DFT results

CeRuAl (Pnma) by r²SCAN => spectral reflectance R(λ) at 450 nm 59 %, spectral reflectance R(λ) at 550 nm 58 %, spectral reflectance R(λ) at 633 nm 58 %, spectral reflectance R(λ) at 650 nm 57 %
Bi$_2$ScGaO$_6$ (P2$_1$/c) by r²SCAN => average net Bader charge per Bi atom 1.94 e, average net Bader charge per Sc atom 2.08 e, average net Bader charge per Ga atom 2.00 e, average net Bader charge per O atom -1.33 e
Mg$_2$PtGa (P6$_3$/mmc) by r²SCAN => enthalpy of formation -0.71 eV/atom
K2Ac2Hf3O10 (I4/mmm) by r²SCAN => Hf–O nearest-neighbor distance 1.90 Å, Ac–O nearest-neighbor distance 2.64 Å, K–O nearest-neighbor distance 2.66 Å
K$_2$Sb$_2$Te$_3$Se (P1) by r²SCAN+rVV10 => 3p orbital population per K atom (occupied states) 6.0, occupied K 3p band center relative to the valence band maximum -13.45 eV, 5s orbital population per Sb atom (occupied states) 1.9, occupied Sb 5s band center relative to the valence band maximum -8.48 eV, 5p orbital population per Sb atom (occupied states) 2.7, 5s orbital population per Te atom (occupied states) 1.8
Fe2PdBr8 (C2/m) by r²SCAN+U+rVV10 => zz component of the Fe electric-field-gradient tensor in its principal axis system 6.64 ×10²¹ V/m², η$_Q$(Fe) 0.72
NbFeIrGa (F-43m) by r²SCAN => L* value 76, a* 2, CIELAB b* 0.00, chroma (C*$_{ab}$) 2
Na$_2$CdPuSe$_4$ (P2/m) by HSE06 => computed band gap E$_g$ 1.03 eV